Compound	Symmetry	Case	Theory	Mean radial shift ⟨Δr⟩ of the defect's first neighbours (negative if inward) [Å]	Maximum host-atom displacement Δr_max [Å]
Sc5In2N7	C2/m	neutral In vacancy, 28-atom cell	DFT (PBEsol)	0.102	0.121
trigonal Al3AsP2	P3m1	neutral Al-on-P antisite defect (site 1 of 2), supercell size: 24 atoms	r2SCAN meta-GGA	0.161	0.196
rhombohedral chromium(III) fluoride	R-3c	neutral F-site vacancy, supercell size: 32 atoms	r2SCAN meta-GGA	-0.007	0.068
rhombohedral NaH6Al3Se2O14	R-3m	neutral H-site vacancy, supercell size: 26 atoms	DFT (PBEsol)	0.179	0.206